ZnPS3 on GaS was studied in r²SCAN+rVV10 with HSE06 band edges, where its conduction band offset ΔEc (positive if lower in GaS) equals 0.173 eV.